Computed values

When the complexation of aqueous [ReO₃(OH)(H₂O)] by C₂H₅NO₂ to form [ReO₃(C₂H₄NO₂)(H₂O)] with loss of H₂O (ligand, in any protonation state: glycinate) is calculated with r²SCAN-D4/SMD//B3LYP-D4 with no outer waters (remark: not checked against measurements, and ωB97M-V/SMD's mean absolute error on binding constants is 9.3 log units), the log10 equilibrium constant (25 °C) is 3.6.
We ran r²SCAN+rVV10 on hafnium(IV) sulfide (HfS₂) in P-3m1, No. 164 (1T, tension along [10-10], other stresses relaxed) and found that its lowest vibrational frequency of a small supercell strained 12.5% in tension (rigid translations removed, imaginary shown as negative) is 0.55 THz.
We ran LAK on r²SCAN geometries on the metal atom (of those within 4 Å) whose 1s level changes most at interstitial H (charge +1) in amorphous indium gallium zinc oxide with an atomic ratio of In:Ga:Zn = 3:1:2 (remark: such values missed their lab check, which had only other elements; a learned potential made the glass; some sites aren't minima in HSE06; some sites include a lasting rearrangement of the glass) and found that its unsigned ¹¹⁵In QCC (C_Q), avg. of 11 In sites is 233 MHz, its minimum magnitude of the ¹¹⁵In quadrupolar coupling constant C_Q over 11 In sites is 118 MHz, its largest absolute ¹¹⁵In quadrupole coupling constant C_Q among 11 sites where the atom is In is 325 MHz, its 1σ dispersion in the magnitude of C_Q (e²qQ/h) for ¹¹⁵In over 11 indium sites is 73 MHz and its site-averaged magnitude of C_Q for ¹¹⁵In coordinated to 5 O (5 sites) is 250 MHz.
When Ga-site Sb in indium gallium zinc oxide (InGaZnO₄) in P2/m, No. 10 (Ga and Zn ordered in rows, charge 0, atom: O with 1 Sb at 2.02 Å, 2 Zn at 2.02 Å and 1 Ga at 2.30 Å, 2.0 Å from the defect) is calculated with r²SCAN ΔSCF (remark: such values missed their lab check), the O 1s binding energy shift with respect to the corresponding site in the pristine bulk is 0.06 eV, the O 1s core-level binding energy shift relative to the average over O sites in the perfect crystal is 0.14 eV, the O 1s BE shift due to initial-state effects, relative to the same lattice site in the pristine bulk is 0.37 eV and the core-hole screening component of the oxygen 1s XPS chemical shift vs. the same crystallographic site in the defect-free crystal is -0.31 eV.
When an ordered monolayer of the phosphonic acid C11H26NO3P (R-PO(OH)2 → RPO3H* + ½ H2, R = 11-aminoundecyl) on uncoated RuAl(110) substrate (3.19 × 10¹⁴ molecules/cm², 2 per cell) is calculated with r²SCAN+rVV10 on rev-vdW-DF2 geometries (remark: not checked against measurements; r2SCAN+rVV10's magnetism here may be an artefact), the ΔE_rxn per molecule (vs uncoated surface + gas, negative if favourable) is -3.03 eV and the bare-surface work function Φ0 is 4.82 eV.
We ran DFT-r2SCAN on an isolated [110] wire in vacuum, 1.14 nm in diameter, of platinum dialuminide (PtAl₂) in Fm-3m, No. 225 (Al₁₆Pt₉ per period, 25 atoms in total) (remark: this method missed its lab check on elements' work functions) and found that its Φ is 4.28 eV.
We ran RPBE on rescaled r²SCAN geometries on a free-standing 0.52 nm thick (010) film of PdSi in Pnma (3 atomic layers) and found that its density of states at the Fermi level is 0.376 states/(eV atom).
When Si-site Cd in alpha-quartz silicon(IV) oxide (charge +2, spin 2, about C2 symmetry, nucleus: O with 2 Si at 1.59 to 1.64 Å, 2.48 Å from the atom with the most spin, mean of 2 alike) is calculated with DD-PBE0 on HSE06 geometries (remark: a lower, rearranged state exists; the ground state is unsure), the ¹⁷O isotropic hyperfine coupling constant is -0.89 MHz, the ¹⁷O anisotropic HFCC A_aniso (A∥ = A_iso + 2A_aniso) is -2.30 MHz, the e²qQ/h for ¹⁷O is -5.21 MHz and the site spin magnetisation (Voronoi-cell integration) is 0.044 electrons.
When an O atom (neighbours Ga at 1.82 Å (which has 4 O), Zn at 1.91 Å (4 O), Zn at 1.94 Å (4 O); 2.64 Å from the defect) at interstitial H (charge -1; as H on metal; nearest metals Zn at 1.6 Å, Ga at 1.9 Å, Ga at 2.7 Å, Zn at 2.7 Å and Zn at 3.6 Å) in amorphous In-Ga-Zn oxide (In:Ga:Zn = 1:3:2) is calculated with r²SCAN ΔSCF (remark: not checked against measurements; a learned potential made the glass; usually not the lowest form at this charge; without the cell's charged background, about 0.2 eV higher per unit of positive charge), the O 1s BE shift vs. mean O BE of the defect-free film is -0.79 eV.
We ran ωB97X-D3(BJ) on the entrance-channel complex for gas-phase formation of MoO(SiClF₂)Cl₂ from MoOCl₃ and SiF₂ by insertion (calculated as a doublet) and found that its Mo-Cl internuclear distance for the bond broken in going from reactants to products is 2.39 angstrom, its Mo-Cl Mayer bond order (bond broken by the reaction) is 0.71, its d(Mo–Si) for the bond formed by the reaction is 3.29 angstrom, its molybdenum-silicon bond order from Mayer analysis for the bond that the reaction forms is 0.05, its d(Si–Cl) for the bond formed by the reaction is 2.48 angstrom and its silicon-chlorine bond order from Mayer analysis for the bond that the reaction forms is 0.49.
We ran DFT-r2SCAN on a V_N–O pair near the Si₃N₄/GaN heterointerface on the polar faces (1.5 Å from the Ga-face GaN (0001) interface (interface 1) into the amorphous Si₃N₄) (remark: one site in one model; the defect moves or rebonds away from this site; not checked against measurements) and found that its final-minus-initial energy of the passivation reaction, exchanging atoms with molecular O₂, at EF = Ev + Eg/2 of GaN is -5.12 eV and its passivation reaction energy (negative if exothermic) from H2O, releasing H2 (Fermi level at mid-gap of GaN) is -2.64 eV.
When the reaction N-H* + TiF4 → N-TiF3* + HF (first ligand exchange) on (0001)-oriented beta-Si₃N₄ with surface concentrations of 6.0 NH₂/nm2 and 6.0 NH/nm2 (lateral cell size 1.50 nm²) is calculated with HSE06-D3(BJ)//r²SCAN+rVV10, the computed thin-slab Eg including surface states prior to reaction is 4.14 eV, the energy of the slab's highest occupied state with respect to vacuum prior to reaction is -4.86 eV, the slab LUMO energy relative to vacuum before the reaction step is -0.72 eV, the computed gap between the highest occupied and lowest unoccupied levels of the thin slab at the transition state (surface states included) is 2.77 eV, the computed electronic gap of the thin slab model with its surface states following the reaction and release of any volatile product is 3.13 eV and the highest occupied level of the slab relative to the vacuum level after the reaction and removal of any gaseous product is -5.50 eV.
We ran DFT (LDA) on polar orthorhombic (Pca21) HfO2 with Sc on 6.25% of the cation sites and compensating vacancies on 1.56% of the O sites ((111) film at -2% biaxial strain, one quasi-random Hf30Sc2O63 cell, lowest unconstrained path found for polarization reversal in 32 formula units) (remark: not checked against measurements) and found that its activation barrier for ferroelectric switching is 32.6 meV per formula unit.
We ran DD-PBE0 on HSE06 geometries on a native O interstitial paired with Hf-site W in hafnium zirconate (HfZrO₄) in Pc, No. 7 (polar orthorhombic phase, Hf and Zr in alternate (001) planes, charge +1, spin 1/2, about C1 symmetry, nucleus: Zr with 8 O at 2.13 to 2.46 Å, 4.4 Å from the atom with the most spin) (remark: this charge is never the stable one) and found that its site spin magnetisation (Voronoi-cell integration) is 0.012 electrons.
When substrate-free 1L 2H-MoTe₂ with one Zr adatom is calculated with DFT-HSE06 (remark: the same atoms are lower as another defect; such sites, shapes and spins missed their lab check), the h_Zr above the outer atomic plane (q = +1) is 1.76 angstrom, the atomic charge of Zr by Bader partitioning, total charge +1 is 1.09 e, the minimum Zr–Te distance for defect charge 0 is 2.78 angstrom, the h_Zr above the outer atomic plane (q = 0) is 1.70 angstrom, the atomic charge of Zr by Bader partitioning, total charge 0 is 1.14 e and the minimum Zr–Te distance for defect charge -1 is 2.79 angstrom.
We ran PBEsol + Landauer transport on Mn solute at the hcp Ru (21-31) twin boundary (Ru-site substitution, solute areal density 1.07 nm⁻²) (remark: the same calculation in r2SCAN missed its lab check on pure metals' clean boundaries; what a magnetic solute adds depends strongly on the functional; may not be converged) and found that its solute contribution to the specific grain boundary resistance is 0.018 fΩ m², its area-specific resistance is 0.785 fΩ m², its 1 − T̄ (T̄ = mean electron transmission probability) is 54.3 % and its Landauer conductance per unit area is 0.6909 ×10¹⁵ S/m².
When AlN (P63mc) with Pb on 2.78% of the Al sites (1.3×10²¹ cm⁻³) (periodic array of neutral dopants, at the undoped r2SCAN lattice, no spin-orbit coupling) is calculated with LAK on r²SCAN geometries (remark: not checked against measurements), the computed centre of gravity of the majority-spin impurity band in the band gap above the top of the valence band is 2.73 eV, the computed lower edge of the spin-up (majority) impurity band in the bandgap relative to EV is 2.56 eV, the computed in-gap impurity band (IB) upper edge for majority spin (VBM = 0) is 2.81 eV, the degree of filling of the spin-majority impurity band in the forbidden gap is 100 %, the degree of localisation on Pb of the majority-spin impurity band in the gap is 35 % and the weight on the first coordination shell of Pb of the majority-spin impurity band (IB) within the bandgap is 54 %.
We ran RPBE//rev-vdW-DF2 on the reaction AlH(Me-amd)* → Al(Me-amd)* + H* on Ni(111) (Me-amd: N,N'-dimethylacetamidinate) (remark: no saddle, as the path falls straight to the products; the top lies below the separated reactants or products) and found that its ΔE_max of the proposed path vs. adsorbed reactant is -0.10 eV.
When gaseous MoO2ClI (name: chloroiododioxomolybdenum) is calculated with G0W0@ωB97X-D3(BJ)//ωB97X-D3(BJ) (remark: not checked against measurements), the ionisation energy of occupied level 7, counted from the highest, degenerate levels grouped is 14.1 eV, the ionisation energy of occupied level 8, counted from the highest, degenerate levels grouped is 14.7 eV, the ionisation energy of occupied level 9, counted from the highest, degenerate levels grouped is 14.8 eV, the ionisation energy of occupied level 10, counted from the highest, degenerate levels grouped is 15.2 eV, the ionisation energy of occupied level 11, counted from the highest, degenerate levels grouped is 15.5 eV and the ionisation energy of occupied level 12, counted from the highest, degenerate levels grouped is 21.7 eV.
When an O atom (bonded to 4 In and 1 Zn; to 3 In and 1 Zn without the defect; 3.74 Å from the defect) at an O vacancy (charge +2; the missing O was bonded to 3 In; nearest metals In at 2.4 Å, In at 2.5 Å, Zn at 2.8 Å, In at 3.2 Å and In at 3.4 Å) in amorphous InZnO_x (In/Zn = 2/1) is calculated with DFT-r2SCAN (remark: not checked against measurements; a learned potential made the glass; without the cell's charged background, about 0.2 eV higher per unit of positive charge; with the core hole its sign may differ), the O 1s binding energy shift in the initial-state approximation, relative to the O mean in the pristine film is 0.06 eV and the change in the atom's initial-state O 1s binding energy on introducing the defect is 0.17 eV.
When a free-standing (110) film of 4 cation layers cut from rutile (P42/mnm) GeO2 (2×1 cell, with 1 × (O added as a peroxide) on each face per 36 Å² cell) is calculated with one-shot HSE06 on r²SCAN+rVV10 orbitals and geometries (remark: not checked against measurements; the k-mesh can miss a band edge), the ionisation potential averaged over the two faces is 9.16 eV, the electron affinity χ (two-surface average) is 5.82 eV and the computed bandgap energy (counting any surface states) is 3.34 eV.
When the short-circuited Mo(110)/Pca2_1-HfO₂(001)/Mo(110) heterostructure (8 cation planes thick, bcc Mo strained to fit the film, abrupt single-domain model, polarization counted from cubic fluorite, with 1/2 O removed for each outermost cation at its top interface, polarized away from the top interface) is calculated with TASK on r²SCAN+rVV10 geometries (remark: the same calculation in HSE06 missed its lab check), the conduction-band offset from the electrode Fermi level (P away from the interface) is 2.15 eV, the n-type SBH (polarization into the interface) is 3.00 eV, the Φp (P pointing away from the interface) is 3.72 eV and the hole injection barrier at the electrode to which the polarization points is 2.87 eV.
We ran r²SCAN with a full core hole on an O atom (neighbours In at 2.11 Å (which has 6 O), Zn at 2.14 Å (5 O), In at 2.15 Å (5 O), In at 2.20 Å (6 O)) in amorphous InZnO_x (In/Zn = 5/1) (sample 4, generated by quenching, no defect introduced, smeared by 1 eV, energy axis anchored to the peak position measured for ZnO) (remark: such values missed their lab check; a learned potential made the glass) and found that its O K-edge absorption onset at a cross section of 0.25 Mb is 531.82 eV, its O K-edge XAS centroid (528–548 eV) is 538.29 eV, its O K-edge NEXAFS peak position (1st of 2) is 533.6 eV and its absorption peak position E_peak at the O K edge (peak 2 of 2) is 537.7 eV.
When the oxygen interstitial (O_i) in the vicinity of the SiO₂–4H-SiC(11-20) interface (located 0.4 Å inside the amorphous SiO₂ layer from interface 2, coordinated by 1 C + 2 Si at charge 0 and by 2 Si at charge -2) is calculated with DFT-r2SCAN (remark: one site in one model; its rebonding leaves an atom further out short of a bond; its depth differs with its charge; the same calculation in HSE06 missed its lab check), the thermodynamic transition level ε(0/-1) relative to the 4H-SiC valence band maximum is 1.20 eV and the thermodynamic transition level ε(-1/-2) relative to the 4H-SiC valence band maximum is 1.59 eV.
We ran LAK on r²SCAN geometries on a Zn atom (bonded to 4 O; to 3 O without the defect; 3.81 Å from the defect) at an O vacancy holding one H (charge +1; as H on metal; the missing O was bonded to 1 Ga and 3 Zn; nearest metals Ga at 1.9 Å, Zn at 2.0 Å, Zn at 2.5 Å, Zn at 2.6 Å and Zn at 3.5 Å) in amorphous GaZnO_x (Ga/Zn = 1/2) (remark: such values missed their lab check; a learned potential made the glass) and found that its zinc-67 quadrupolar coupling C_Q is -20.2 MHz.
We ran DFT-PBEsol on the A-B-A-B sequence of close-packed steps on the (0001)-oriented surface of titanium (Ti) in P6₃/mmc, No. 194 (stepped (0 1 -1 11) face without reconstruction, monolayer steps, 13.8 Å terrace width, two alternating step edges averaged) (remark: the same calculation in r2SCAN+rVV10 missed its lab check) and found that its step energy per repeat unit along the edge is 231 meV and its step formation energy β per unit length is 79.5 meV/Å.
We ran HSE06 on r²SCAN geometries on a Ga atom (bonded to 4 O at 1.82 to 1.88 Å) in amorphous indium gallium zinc oxide with an atomic ratio of In:Ga:Zn = 1:3:6 (quenched sample no. 5, free of defects) (remark: such values missed their lab check; a learned potential made the glass) and found that its quadrupole interaction constant C_Q of the ⁷¹Ga nucleus is -12.7 MHz.
We ran RPBE//rev-vdW-DF2 on the reaction HCOOH* → CHOH* + O* on Mo(110) precovered with 5.3 I per nm² (1.12 nm² cell) (remark: not checked against measurements) and found that its reaction energy relative to isolated adsorbed species, without coadsorbate interactions is -0.98 eV.
When the reaction Rh(C2H4)2(Cp)* → Rh(C2H4)(Cp)* + C2H4* on Rh(211) precovered with 7.9 NH per nm² (1.78 nm² cell) is calculated with optB88-vdW//rev-vdW-DF2 (remark: the same calculation in rev-vdW-DF2 missed its lab check on clean surfaces' barriers; the layer rearranges into a higher form than its reference, and a lower one may exist; any barrier to entering the layer is left out), the saddle-point energy with respect to the gaseous reactant is -0.01 eV.
We ran TASK on r²SCAN geometries on AlAs:S (F-43m, N_S = 3.4×10²⁰ cm⁻³, 1.56% of As sites) (neutral dopants on a regular lattice, r2SCAN cell of the dopant-free crystal, SOC off) (remark: the same calculation in HSE06 missed its lab check) and found that its Fermi level with the valence band maximum set to zero is 2.648 eV, its electron Drude effective mass is 0.361 m0 and its unscreened free-carrier plasma energy is 1.14 eV.
When a germanium vacancy (V_Ge) near the interface of SiO₂ with (110)-oriented Si₀.₇₅Ge₀.₂₅ biaxially strained to match silicon (2.6 Å deep in Si₀.₇₅Ge₀.₂₅, measured from interface 2, 4-fold coordinated by Si) is calculated with DFT-r2SCAN (remark: one site in one model; includes a wider rearrangement of the stack; the defect moves or rebonds away from this site; not converged with the cell's size; the same calculation in HSE06 missed its lab check), the thermodynamic charge transition level ε(0/-1) referenced to the Si₀.₇₅Ge₀.₂₅ valence band maximum is 0.29 eV.
When an O atom (neighbours Zn at 1.89 Å (which has 4 O), In at 2.12 Å (6 O), In at 2.13 Å (6 O)) in amorphous indium gallium zinc oxide with an atomic ratio of In:Ga:Zn = 1:1:2 (sample 8, generated by quenching, no defect introduced, smeared by 1 eV, energy axis anchored to the peak position measured for ZnO) is calculated with r²SCAN with a full core hole (remark: such values missed their lab check; a learned potential made the glass), the O K-edge absorption onset at a cross section of 0.25 Mb is 531.05 eV, the O K-edge XAS centroid (528–548 eV) is 538.58 eV, the O K-edge NEXAFS peak position (1st of 3) is 532.5 eV, the absorption peak position E_peak at the O K edge (peak 2 of 3) is 537.1 eV and the O K-edge absorption peak energy (3rd of 3 peaks) is 544.2 eV.